Calculated properties

| formula | space group | theory | result |
|---|---|---|---|
| NaCr(SO4)2 | P-3 | r²SCAN+U | site moments (Cr) 2.44 μB |
| indium plutonium fluoride InPu2F8 | Cm | r²SCAN+U | site moments (Pu) 4.03 μB |
| intermetallic Co2Pt3 | I4/mmm | DFT (r2SCAN) | site moments (Co) 2.24 μB |
| EuZn(OH)4·H2O | P-1 | DFT (r2SCAN) | site moments (Eu) 6.71 μB |
| francium potassium ruthenium fluoride Fr2KRuF6 | Fm-3m | DFT (r2SCAN) | site moments (Ru) 0.64 μB |
| intermetallic Fe2RhPt5 | Pbam | DFT (r2SCAN) | site moments (Fe) 3.54 μB; site moments (Rh) 0.85 μB |
| intermetallic CoNi2 | C2/m | DFT (r2SCAN) | site moments (Co) 2.01 μB |
| intermetallic MnPt12Sn3 | P4/mmm | DFT (r2SCAN) | site moments (Mn) 4.18 μB |